First-principles data

According to LDA, In4GaAlN6 (P3m1) (-1% uniaxial strain along [11-20]) has a mean transverse strain ε_trans of 0.289 %.